Formula; System; Functional; Remark; Effective coordination number in cation layer 1 (counted from the surface, mean of both faces); Effective coordination number in cation layer 2 (counted from the surface, mean of both faces); Effective coordination number in cation layer 3 (counted from the surface, mean of both faces)
a free-standing (100) film of 6 cation layers cut from body-centred tetragonal (P42/mnm) AlN; indexed on a 5.3 × 5.3 × 3.1 Å cell, 2×1 cell, with 2 H2O taken up on each face per 33 Å² cell; r²SCAN+rVV10; not checked against measurements; 3.9; 4.0; 4.0
free-standing GeO₂ in the rutile structure (P42/mnm, (101) slab, thickness = 6 cation layers); 2×1 cell of 46 Å² with 2 (O → 2 F) exchanges per face; r²SCAN+rVV10; not checked against measurements; 5.1; 6.0; 6.0